First-principles data

(0001)-oriented β-Si3N4 with surface concentrations of 6.0 × 10¹⁴ NH2/cm² and 6.0 × 10¹⁴ NH/cm², N atom (in CH5AlN; bonded to 2 H and Al; accepting 3 H bonds from N) of the adsorbed product of the step N-AlMe2* + NH3 → N-AlMe(NH2)* + CH4 (earlier: AlMe3 monomer binds at N-H and loses Me as CH4), coverage = 0.67/nm2 / r2SCAN+rVV10 (remark: the product may have lower forms) / bond length N-H 1.02 Å / bond length N-Al 1.87 Å / shortest hydrogen-bond length from H to its acceptor (accepted from N) 1.93 Å / height above the adsorbate-free surface's top heavy atom 0.8 Å